CsNbTeO6 (Ima2), neutral O vacancy by r2SCAN => vacancy-induced change in total magnetic moment 0.00 μ_B
monoclinic BaCa3O16Te4 (P2), neutral O vacancy by r2SCAN => vacancy-induced change in total magnetic moment 0.00 μ_B